Simulation summary

## CuAu-I ordered InGaAs2 in P-4m2, under +1.5% of biaxial strain in the (001) plane
PBE results
unit cell dimension a: 4.277 Å
unit cell dimension c: 5.904 Å

## tetragonal As2 Ga5 P2 Sb1 in I4̄m2, No. 119
PBEsol results
unit cell dimension a: 4.008 Å
unit cell dimension c: 28.23 Å
mass density: 4.996 g/cm3
mean NN distance: 2.434 Å
separation of the closest pair of atoms: 2.392 Å

## rhombohedral C5 Si4 Sn1 in R3m, No. 160, Ga atom occupying a Si lattice site (site 2 of 4), substitution level 1/12
PBE results
unit cell dimension a: 3.199 Å
unit cell dimension c: 39.70 Å
doped-site bond distance d_avg, averaged over the 4 nearest neighbours: 2.057 Å
volume change per atom: 1.080 %

## orthorhombic C3 N5 Zr8 in Cmm2, No. 35, Nb atom occupying a Zr lattice site (site 2 of 4), doped with 6.25% niobium
PBE results
unit cell dimension a: 6.544 Å
cell length b: 9.248 Å
unit cell dimension c: 6.547 Å
doped-site bond distance d_avg, averaged over the 6 nearest neighbours: 2.288 Å
volume change per atom: -0.781 %

## hexagonal magnesium sulfide in P6₃mc, No. 186
LDA results
unit cell dimension a: 3.973 Å
unit cell dimension c: 12.85 Å
mass density: 2.132 g/cm3
mean NN distance: 2.423 Å
separation of the closest pair of atoms: 2.421 Å
experiment: MgS (cubic, Fm-3m): density = 2.68 g/cm³ (298 K)

## TiNbAlC in P-6m2, Si substituting for Al (next to 6 Al and 6 Nb), 1 in 8
r2SCAN results
unit cell dimension a: 3.067 Å
unit cell dimension c: 13.79 Å
doped-site bond distance d_avg, averaged over the 12 nearest neighbours: 2.941 Å
volume change per atom: -0.825 %

## rhombohedral rhodium trifluoride in R3̄c, No. 167
PBEsol results
unit cell dimension a: 4.885 Å
unit cell dimension c: 13.57 Å
mass density: 5.680 g/cm3
mean NN distance: 1.977 Å
separation of the closest pair of atoms: 1.977 Å
experiment: a = 4.874, c = 13.579 Å (VF3 type)

## rhombohedral Fe1 Ga1 O6 Sb2 in R3, No. 146, Sn atom occupying a Sb lattice site (site 2 of 2), substitution level 1/6
PBE results
unit cell dimension a: 5.572 Å
unit cell dimension c: 14.22 Å
doped-site bond distance d_avg, averaged over the 3 nearest neighbours: 2.112 Å
volume change per atom: -4.747 %

## zinc aluminate spinel, Sn atom occupying an Al lattice site, substitution level 1/8
r2SCAN results
unit cell dimension a: 8.226 Å
doped-site bond distance d_avg, averaged over the 6 nearest neighbours: 2.154 Å
volume change per atom: 5.428 %

## orthorhombic Co1 Fe1 Pd2 in Pmmm, No. 47, Mn atom occupying a Fe lattice site, substitution level 1/8
PBE results
unit cell dimension a: 2.695 Å
cell length b: 3.765 Å
unit cell dimension c: 5.397 Å
doped-site bond distance d_avg, averaged over the 12 nearest neighbours: 2.715 Å
volume change per atom: 0.396 %

## Cd2SeTe in Pmn21
r2SCAN results
unit cell dimension a: 4.487 Å
cell length b: 7.773 Å
unit cell dimension c: 7.331 Å
mass density: 5.603 g/cm3
mean NN distance: 2.702 Å
separation of the closest pair of atoms: 2.659 Å

## BiSbSeTe2 in R3m, Sn substituting for Sb, 25% Sn
PBE+D3(BJ) results
unit cell dimension a: 4.235 Å
unit cell dimension c: 29.45 Å
doped-site bond distance d_avg, averaged over the 6 nearest neighbours: 3.093 Å
volume change per atom: -0.388 %

## A15 Nb₃Ir, Pd atom occupying an Ir lattice site, substitution level 1/8
PBEsol results
unit cell dimension a: 5.116 Å
doped-site bond distance d_avg, averaged over the 12 nearest neighbours: 2.882 Å
volume change per atom: 0.154 %

## triclinic Ge1 In1 O7 Sc1 Si1 in P1, No. 1, P atom occupying an O lattice site (site 2 of 7), substitution level 1/21
PBE results
unit cell dimension a: 4.822 Å
cell length b: 5.573 Å
unit cell dimension c: 5.761 Å
⟨dNN⟩ at the dopant site: 2.245 Å
volume change per atom: 4.880 %

## Sc2ZrAs2S2 in Pmmm, N substituting for S (next to 2 Sc and 2 Zr), 1 in 8
PBEsol results
unit cell dimension a: 5.130 Å
cell length b: 5.266 Å
unit cell dimension c: 5.327 Å
doped-site bond distance d_avg, averaged over the 4 nearest neighbours: 2.424 Å
volume change per atom: -0.340 %

## cubic Ba1 Cr2 O6 Sr1 in Fm3̄m, No. 225, vanadium atom occupying a Cr lattice site, substitution level 1/8
PBEsol results
unit cell dimension a: 7.691 Å
doped-site bond distance d_avg, averaged over the 6 nearest neighbours: 1.900 Å
volume change per atom: 0.417 %